Compound	Symmetry	System	Method	Remark	Substitution energy E_sub [eV]
Ni5Pt3Si8	Pm	substitutional gold on the nickel site (Au(Ni)) (site 5 of 5), 1 out of 10	DFT (LDA)	doubtful: it includes the strain energy of another functional's geometry	1.69